DFT results

(cyclopentadienyl)tris(dimethylamido)hafnium adsorbed on a full inhibitor layer of 1,2,4-triazole (bound by triazole + OH* → C2H2N3* + H2O; 3.4 per nm²), less one molecule per cell, on a-SiO2 with a surface OH coverage of 4.1 per nm² (1.45 nm² surface unit cell, gas-phase pressure of 10 Pa) was studied in transition-state theory on r2SCAN+rVV10 (remark: not checked against measurements; one patch of a glass that a learned potential made; the slab has a lower form; with estimated vibrations), where its log10 of the equilibrium fractional coverage by the intact molecule at 250 °C, ignoring reactions equals -7.2.
Within transition-state theory on optB88-vdW//r2SCAN+rVV10, bis(ethylcyclopentadienyl)ruthenium adsorbed on a full inhibitor layer of ethanethiol (bound by EtSH → C2H5S* + ½ H2; 6.3 per nm²) on bare Ru(0001) (1.57 nm² cell, gas at 10 Pa) (remark: not checked against measurements; with estimated vibrations) is found to have a log10 of the equilibrium fractional coverage by the intact molecule at 250 °C, ignoring reactions of -6.9.
Within transition-state theory on optB88-vdW//r2SCAN+rVV10, HfI4 adsorbed on a full inhibitor layer of aniline (bound by aniline → C6H6N* + ½ H2; 2.0 per nm²) on bare W(110) (1.48 nm² cell, gas at 10 Pa) (remark: not checked against measurements; the inhibitors move aside, over an unknown barrier; with estimated vibrations) is found to have a log10 of the equilibrium fractional coverage by the intact molecule at 250 °C, ignoring reactions of 0.0.
Tetrakis(tert-butoxo)hafnium adsorbed on a full inhibitor layer of 3-hexyne (bound by hexyne → C6H9* + ½ H2; 2.7 per nm²) on clean copper (111) surface (1.48 nm² surface unit cell, gas-phase pressure of 10 Pa) was studied in transition-state theory on rev-vdW-DF2//r2SCAN+rVV10 (remark: not checked against measurements; the inhibitors move aside, over an unknown barrier; with estimated vibrations), where its log10 of the equilibrium fractional coverage by the intact molecule at 250 °C, ignoring reactions equals -9.3.
Mo(CO)6 adsorbed on a full inhibitor layer of butylamine (bound by BuNH2 → C4H10N* + ½ H2; 5.9 per nm²) on bare Mo(110) (1.54 nm² cell, gas at 10 Pa) was studied in transition-state theory on r2SCAN+rVV10 (remark: not checked against measurements; with estimated vibrations), where its log10 of the equilibrium fractional coverage by the intact molecule at 250 °C, ignoring reactions equals -9.5.
Within transition-state theory on ωB97M-V//r2SCAN+rVV10, GeH4 adsorbed on a-Al2O3 with a surface OH coverage of 7.2 per nm² (1.11 nm² surface unit cell, gas-phase pressure of 10 Pa) (remark: not checked against measurements; includes a surface proton's move; one patch of a glass that a learned potential made; the slab has a lower form) is found to have a log10 of the equilibrium fractional coverage by the intact molecule at 250 °C, ignoring reactions of -6.7.
Bis(ethylbenzene)molybdenum adsorbed on Si(100)-2×1:H, with a single H on every dimer atom (1.18 nm² surface unit cell, gas-phase pressure of 10 Pa) was studied in transition-state theory on rev-vdW-DF2//r2SCAN+rVV10 (remark: not checked against measurements; a structure isn't fully relaxed; an electron probably moves on adsorption; crowded by its periodic images), where its log10 of the equilibrium fractional coverage by the intact molecule at 250 °C, ignoring reactions equals -7.8.
Mo(CO)6 adsorbed on a-Si3N4 surface at coverages of 4.3 nm⁻² for F and 4.3 nm⁻² for NH (1.16 nm² surface unit cell, gas-phase pressure of 10 Pa) was studied in transition-state theory on optB88-vdW//r2SCAN+rVV10 (remark: not checked against measurements; one patch of a glass that a learned potential made; the slab has a lower form), where its log10 of the equilibrium fractional coverage by the intact molecule at 250 °C, ignoring reactions equals -6.8.